## ScRhCuAl in F-43m
DFT-HSE06 results
remark: without LO-TO splitting
highest optical phonon frequency at Γ: 287 cm⁻¹

## Y6ZnGeN8 in P-42m
vdW-DF-C09 results
theoretical minimum direct band gap: 0.351 eV

## IrAsTe in Pca2_1, No. 29
BEEF-vdW results
average electron effective mass: 1.35 m_e

## TaNb2S6 in Cm, No. 8
DFT (LDA) results
ΔHf: -1.3 eV atom⁻¹

## PtTe in Cmcm, No. 63
PET-MAD-S 1.6 (machine-learned potential) results
maximum zone-centre vibrational frequency of the computational cell: 160.9 cm⁻¹

## KSbTe2 in P4mm
DFT-r2SCAN results
ΔHf: -0.5 eV atom⁻¹

## ScGaAlN3 in P3m1, No. 156
DFT (LDA) results
harmonic average of the effective mass of holes over crystal directions: 0.662 m_e

## LiAgIn2Te4 in I-4, No. 82
DFT-r2SCAN results
theoretical minimum direct band gap: 1.256 eV